First-principles data

Ru4Pb4O13 [I-4m2], neutral O vacancy (site 1 of 3), 42-atom cell / DFT (PBEsol) / average DOS within approximately ±0.4 eV of the Fermi level: 0.556 states/eV per atom
Hf2S [No. 194], N(i)^0, supercell of 24 atoms / WC / average DOS within approximately ±0.4 eV of the Fermi level: 0.397 states/eV per atom
ordered Sr0.5Ca0.5Si2 [No. 13] / DFT (r2SCAN) (remark: doubtful) / average DOS within approximately ±0.4 eV of the Fermi level: 0.263 states/eV per atom
CoNiSi4 [No. 166] / DFT (PBEsol) / average DOS within approximately ±0.4 eV of the Fermi level: 0.189 states/eV per atom
LaMnCoGe [R3m] / DFT (PBEsol) / average DOS within approximately ±0.4 eV of the Fermi level: 0.773 states/eV per atom / spin polarisation in the vicinity of the Fermi level: -6.46 % / largest atomic spin magnetic moment: 2.227 μB
BaFe2Se3 [No. 63], V(Ba)^0, supercell of 24 atoms / DFT (PBE) / average DOS within approximately ±0.4 eV of the Fermi level: 0.683 states/eV per atom
Ta5NbN6 [No. 189] / DFT (PBEsol) / average DOS within approximately ±0.4 eV of the Fermi level: 0.123 states/eV per atom / formation energy referenced to the P-62m phases of TaN and NbN: -1.951 meV/atom
Ti2HfCN2 [Imm2], Mo substituting for Ti (site 1 of 2), 1 in 10 / DFT (PBEsol) / average DOS within approximately ±0.4 eV of the Fermi level: 0.334 states/eV per atom